Simulation summary

crystal  space group  case  functional  remark  result
CaAg2GeS4  I-42m  -1% [001] uniaxial strain  hybrid DFT (HSE06)  -  lattice constant a 7.011 Å; lattice constant c 7.101 Å; density 4.345 g/cm³; mean distance to the nearest neighbour 2.397 Å; shortest distance from S to its first shell of neighbours 2.211 Å; longest distance from S to its first shell of neighbours 2.211 Å
CaTl2Se2O8  R-3m  -  optB88-vdW  doubtful: it includes the strain energy of another functional's geometry  energy of formation -1.34 eV/atom
vacancy-ordered double perovskite Cs2TeBr6  Fm-3m  +1.5% [001] uniaxial strain  hybrid DFT (HSE06)  -  density 4.088 g/cm³; mean distance to the nearest neighbour 2.981 Å; shortest distance from Br to its first shell of neighbours 2.703 Å; longest distance from Br to its first shell of neighbours 2.707 Å
Sc3Ni2Si4  C2/m  -  DFT (r2SCAN)  -  energy of formation -0.85 eV/atom
MnFe2MgN  P4/mmm  -1% biaxial strain parallel to (001)  DFT (PBEsol)  -  lattice constant a 3.744 Å; lattice constant c 3.761 Å; density 6.453 g/cm³; mean distance to the nearest neighbour 2.029 Å; shortest distance from Mg to its first shell of neighbours 2.648 Å; longest distance from Mg to its first shell of neighbours 2.654 Å
AuAlSe2  R3m  -  hybrid DFT (HSE06)  -  density of states within about 0.2 eV of the Fermi level 0.115 states/eV per atom
Mg4Ta2O9  P3  -  SevenNet-l3i5 (machine-learned potential)  -  lowest optical phonon at the zone centre (negative if imaginary) 53.42 cm⁻¹
MgHg3S2Se2  R3m  -  DFT (PBEsol)  -  shear modulus (Hill average) 14.96 GPa; Young's modulus (Hill average) 41.08 GPa; elastic constant C11 79.67 GPa; elastic constant C12 43.99 GPa; elastic constant C13 38.57 GPa; elastic constant C33 83.36 GPa
Pd3Cu2In2  R-3m  +1% biaxial strain parallel to (0001)  SevenNet-0 (machine-learned potential)  -  volume 16.7 Å³/atom
Hg3Zn5S6Se2  P3m1  -0.8% biaxial strain parallel to (0001)  Stillinger-Weber (force field)  -  volume 22.1 Å³/atom
LiCoFeO3  C2  -  DFT (PBEsol)  doubtful: it relaxed to a cell whose proportions differ from the given one's by over 8%  net moment 0.18 μB/atom
TiCr2Pt9  P4/mmm  -  DFT-LDA  doubtful: it includes the strain energy of another functional's geometry  energy of formation -0.42 eV/atom
Sr2Si3  Cmcm  -1.2% biaxial strain parallel to (001)  DFT (PBEsol)  -  volume 23.7 Å³/atom
Co5Al6  Immm  -  MEAM (force field)  -  shear modulus (Hill average) 97.63 GPa; Young's modulus (Hill average) 238.8 GPa; Poisson's ratio (Hill average) 0.223; longitudinal speed of sound in a polycrystal 7.051 km/s; transverse speed of sound in a polycrystal 4.211 km/s; elastic Debye temperature 597.6 K
Y2AsPO6  R3m  -  DD-RSH-CAM  -  calculated band gap 6.30 eV
Ti3GaN  Cmcm  -  DFT (PBEsol)  -  energy of formation -1.18 eV/atom
ZrFe2B4  Immm  constrained to the TaFe2B4 lattice  DFT (r2SCAN)  -  net moment 0.42 μB/atom
ZrTi4Se10  P-3m1  at 2 GPa  HSE06+D3(BJ)  -  calculated band gap 0.00 eV
FeNi2Ag  P4/mmm  constrained to the FePd2Ag lattice  DFT (PBEsol)  -  orbital moment of the most magnetic element 0.065 μB
VCrFe4Pt18  I4/mmm  -2.4% biaxial strain in the (001) plane  PET-OMat-S (machine-learned potential)  not the ground state  energy relative to the unstrained cell 14.32 meV/atom; mean in-plane stress, positive in tension -7.197 GPa
InGa4P2As3  Imm2  -3% [010] uniaxial strain  GLLB-SC  -  hole mass (harmonic mean over directions) 0.319 m_e
NbS2H  R3m  -  DFT-LDA  without LO-TO splitting  top optical phonon 1520 cm-1
Li2CuTaSe2S2  Fmm2  -  hybrid DFT (HSE06)  -  density 4.476 g/cm³; mean distance to the nearest neighbour 2.361 Å; lattice constant a 7.799 Å; lattice constant b 7.927 Å; lattice constant c 11.53 Å; mean distance from the Cu site to its 4 nearest neighbours 2.425 Å
Sr3Fe2O4I2  I4/mmm  -  DFT (PBEsol)  without LO-TO splitting  top optical phonon 480 cm-1
PbSrSTe  R3m  -  MS1  -  energy of formation -1.22 eV/atom
Ni2AlB2  Cmmm  -  LDA (VWN)  -  density of states within about 0.2 eV of the Fermi level 0.242 states/eV per atom
MnFe2Zn3  Cmmm  -  DFT (PBEsol)  -  density 8.198 g/cm³; mean distance to the nearest neighbour 2.564 Å; lattice constant a 3.644 Å; lattice constant b 10.91 Å; lattice constant c 3.695 Å; mean distance from the Zn site to its 12 nearest neighbours 2.587 Å
InAl3N4  Pm  +3% biaxial strain in the (001) plane  MACE-MPA-0+D3(BJ) (machine-learned potential)  -  volume 12.1 Å³/atom
Ba6Mn2N6O  R-3  -  DFT (PBEsol)  doubtful  density of states within about 0.4 eV of the Fermi level 0.391 states/eV per atom
In2Al4As3P3  P3m1  -1.5% biaxial strain parallel to (0001)  revPBE0  -  calculated band gap 2.05 eV
Hf3TiS4Se4  P-3m1  +1.5% (0001) biaxial strain, out-of-plane dimension fixed  rev-vdW-DF2  -  density of states within about 0.4 eV of the Fermi level 0.184 states/eV per atom; energy relative to the unstrained cell 4.271 meV/atom; mean in-plane stress, positive in tension 2.123 GPa
Ti4CuRh  P4/mmm  -  SevenNet-0 (machine-learned potential)  -  lowest optical phonon at the zone centre (negative if imaginary) 66.08 cm⁻¹